r²SCAN run on tetragonal ThPd2Ge2 in I4/mmm, No. 139 finished: D_calc = 10.35 g cm⁻³, formation energy with respect to competing phases = -50 meV atom⁻¹, cohesive energy = 5.21 eV/atom, Fermi-level density of states = 0.42 per eV per atom
r²SCAN run on H-type lanthanum disilicate, point defect F(i) finished: binding energy of an extra fluorine atom to the host lattice = 0.84 eV, volume occupied by a single inserted F atom = 5.3 Å³, Δμ_tot of the cell upon incorporation of a single F atom = 1 μB
r²SCAN run on cubic PrPt4In in F-43m, No. 216 (remark: 4f levels left out) finished: theoretical E_gap = 0.00 eV
r²SCAN run on monoclinic Gd8Nb7VO32 in C2, No. 5 (remark: the magnetic order is undecided) finished: maximum local moment m_max = 6.88 μB, spontaneous magnetization = 0.00 T, energy of the lowest non-ferromagnetic order relative to the ferromagnetic state = -1 meV per magnetic atom